Calculated properties

* Hf₆PdGa₂ (101̄0) surface in P6̄2m, 20.2 Å film: r²SCAN D(E) averaged from about 0.2 eV below to about 0.2 eV above EF 0.891 states/eV per atom
* D019 MoIr₃: optB86b-vdW D(E) averaged from about 0.2 eV below to about 0.2 eV above EF 0.605 states/eV per atom
* BiIn₃Te₆ in P2₁/m, freestanding sheet, 1 layer: rVV10 D(E) averaged from about 0.2 eV below to about 0.2 eV above EF 0.182 states/eV per atom
* RhCu₅ (0 1 0) surface in C2/m, 5.4 Å film: HSE06 D(E) averaged from about 0.2 eV below to about 0.2 eV above EF 0.302 states/eV per atom
* TaNbPd in P4/nmm, (100) surface, 6.5 Å film: PBEsol D(E) averaged from about 0.2 eV below to about 0.2 eV above EF 1.200 states/eV per atom
* NaAlSi (1 0 0) surface in P4/nmm, 10.3 Å film: r²SCAN D(E) averaged from about 0.2 eV below to about 0.2 eV above EF 0.126 states/eV per atom
* Y₃ScIn₄ (1 1 0) surface in P4/mmm, 10.3 Å film: HSE12s D(E) averaged from about 0.2 eV below to about 0.2 eV above EF 0.650 states/eV per atom
* Ag4Al5 in P-1: r²SCAN+SOC D(E) averaged from about 0.2 eV below to about 0.2 eV above EF 0.287 states/eV per atom
* Rh₅Pt (1 1 0) surface in P4/mmm, 3.8 Å film: MS0 D(E) averaged from about 0.2 eV below to about 0.2 eV above EF 2.026 states/eV per atom
* Fe₇Ni₃, film, in (100) orientation,, about 13 Å thick ({110} on the underlying cubic axes), with Mn for the outermost Fe: PBEsol D(E) averaged from about 0.2 eV below to about 0.2 eV above EF 1.136 states/eV per atom, spin polarization near EF -24.48 %, largest atomic spin magnetic moment 3.743 Bohr magnetons
* CaMnFeSi2 in I-4m2, (100) surface, 5.8 Å film: r²SCAN D(E) averaged from about 0.2 eV below to about 0.2 eV above EF 0.464 states/eV per atom, spin polarization near EF -0.47 %, largest atomic spin magnetic moment 3.446 Bohr magnetons
* Nb₂Se, film, in (100) orientation,, about 14 Å thick, with Sb for the outermost Nb: optB88-vdW D(E) averaged from about 0.2 eV below to about 0.2 eV above EF 0.452 states/eV per atom
* BaSr₂Cu (112̄0) surface in R3̄m, 8.7 Å film: PBEsol D(E) averaged from about 0.2 eV below to about 0.2 eV above EF 1.390 states/eV per atom
* Sc₃Pt₂Sn₃ (101̄0) surface in P6̄2m, 19.3 Å film: SOGGA D(E) averaged from about 0.2 eV below to about 0.2 eV above EF 0.502 states/eV per atom
* HfAgZn in P6̄m2: HSEsol+SOC D(E) averaged from about 0.2 eV below to about 0.2 eV above EF 0.452 states/eV per atom, ⟨vF⟩ 5.804 10⁵ m/s
* ZrAuZn₂ (1 1 0) surface in Fm3̄m, 4.5 Å film: r²SCAN+SOC (remark: doubtful) D(E) averaged from about 0.2 eV below to about 0.2 eV above EF 0.748 states/eV per atom